Simulation summary

| Formula | Symmetry | Theory | Enthalpy of formation [eV per atom] |
|---|---|---|---|
| In4SeS4 | C2/m | PET-MAD-S 1.6 (machine-learned potential) | -0.67 |